crystal  symmetry  system  method  remark  result
AgCu2I4  P-42m  -  PBEsol  -  stiffness matrix element C33 27.29 GPa; stiffness matrix element C44 10.31 GPa; ν (Hill average) 0.346; polycrystalline P-wave velocity 2.495 km s⁻¹; speed of sound (shear waves, polycrystal) 1.211 km s⁻¹; Debye temperature from elastic constants 129.3 K
orthorhombic barium calcium iridium germanide BaCaIr2Ge6  Amm2  under an applied pressure of 9 GPa  r2SCAN+SOC  -  average volume per atom 18.8 Å³/atom
tetragonal lithium magnesium aluminum oxide LiMg2AlO4  I-42m  -  AM05  -  effective mass of electrons 0.40 m_e
CoSb2-type IrN2  -  -2.4% [010] uniaxial strain  PBEsol  without LO-TO splitting  highest optical phonon frequency at Γ 898 cm^-1
V3AlC2  P63/mmc  -  HSE06  -  stiffness matrix element C33 401.3 GPa; stiffness matrix element C44 178.8 GPa; ν (Hill average) 0.197; polycrystalline P-wave velocity 9.194 km s⁻¹; speed of sound (shear waves, polycrystal) 5.649 km s⁻¹; Debye temperature from elastic constants 844.2 K
tetragonal lithium silver molybdenum oxide LiAgMoO4  I-4  -  PBEsol  -  lowest optical-branch frequency at the BZ center (negative for an imaginary mode) 67.40 cm^-1; mean high-frequency relative permittivity 3.673; zero-frequency electronic refractive index (directional average) 1.917; ne − no 0.142
orthorhombic ordered PbGe0.5Sn0.5  Pmm2  under an applied pressure of 3 GPa  r2SCAN+rVV10+SOC  -  calculated energy band gap 0.00 eV
CsCl2  C2/m  on the lattice of CsBr2  PBEsol  without LO-TO splitting  highest optical phonon frequency at Γ 358 cm^-1
trigonal cesium titanium chloride Cs2TiCl6  P-3m1  -  RS-DDH  -  calculated smallest direct gap 4.832 eV
tetragonal intermetallic MgHfPt4Zn2  P4/mmm  -  r2SCAN  -  theoretical density 14.86 g/cm³; mean NN distance 2.725 Å; lattice parameter a 4.636 Å; lattice parameter c 5.793 Å; average distance from the Pt site to its 8 nearest neighbors 2.733 Å
Zr2As  I4/mmm  +2% uniaxial strain along [001]  r2SCAN  -  density of states N(E) averaged over approximately EF ± 0.2 eV 0.556 states/eV per atom; E_strained − E_unstrained 4.706 meV atom⁻¹; longitudinal stress in uniaxial tension (+) or compression (−) 3.792 GPa
tetragonal intermetallic HfTi3Mo2Pt2  I4mm  under biaxial strain of +1.2% in the (110) plane  vdW-DF2  -  density of states N(E) averaged over approximately EF ± 0.2 eV 0.685 states/eV per atom; E_strained − E_unstrained 3.227 meV atom⁻¹; mean in-plane stress σ∥ (positive = tensile) 2.687 GPa